Simulation summary

LiLa2NbO6 in P21/c, +1.5% shear strain between [001] and [010]; HSE (remark: without LO-TO splitting); highest Γ-point phonon frequency: 733 cm-1
TiHfPb₂O₆ in No. 44, at 8 GPa; SevenNet-l3i5+D3(BJ) (machine-learned potential) (remark: without LO-TO splitting); highest Γ-point phonon frequency: 830 cm-1
Cu₂TiSi in No. 123; GGA-PBEsol (remark: without LO-TO splitting); highest Γ-point phonon frequency: 394 cm-1
KCuCl2 in I-42d, +1.5% biaxial strain in the (001) plane, other dimensions held; GGA-PBEsol (remark: without LO-TO splitting); highest Γ-point phonon frequency: 264 cm-1
Ru₃LuB in No. 221, in the HfRu₃B lattice; HISS+SOC (remark: without LO-TO splitting); highest Γ-point phonon frequency: 595 cm-1
SbNO in No. 9, +1% biaxial (001) strain at constant perpendicular cell length; GGA-PBEsol (remark: without LO-TO splitting); highest Γ-point phonon frequency: 844 cm-1
Sc2RhAu in P4/mmm; GGA-PBEsol (remark: without LO-TO splitting); highest Γ-point phonon frequency: 281 cm-1
Ag₂NaKC₄N₄ in No. 10, at 4 GPa; PBE0 (remark: without LO-TO splitting); highest Γ-point phonon frequency: 2267 cm-1
AgCo₃Ru₂ in No. 123; r²SCAN (remark: without LO-TO splitting); highest Γ-point phonon frequency: 248 cm-1
Al₂GaIn₂N₅ in No. 160; r²SCAN (remark: without LO-TO splitting); highest Γ-point phonon frequency: 809 cm-1
Ca₃N₂ in No. 194; GGA-PBEsol (remark: without LO-TO splitting); highest Γ-point phonon frequency: 504 cm-1
Au₂Nb in No. 139; HSE (remark: without LO-TO splitting); highest Γ-point phonon frequency: 192 cm-1
SnZnCu₂Se₃Te in No. 8, +2.4% biaxial strain parallel to (001); PET-MAD-S 1.6 (machine-learned potential) (remark: without LO-TO splitting); highest Γ-point phonon frequency: 204 cm-1
Cr₃N in No. 187, in the Co₃N lattice; PET-OMat-S (machine-learned potential) (remark: without LO-TO splitting); highest Γ-point phonon frequency: 578 cm-1
AlZnBS₄ in No. 82; SevenNet-0 (machine-learned potential) (remark: without LO-TO splitting); highest Γ-point phonon frequency: 604 cm-1
Bi₂Ni in No. 12, at 0.5 GPa; r²SCAN (remark: without LO-TO splitting); highest Γ-point phonon frequency: 212 cm-1